Formula, Space group, System, Method, Atomic volume [Å3/atom]
rhombohedral B2Ge3O9, "R32, rhombohedral", without spin polarization, DFT-PBE, 15.8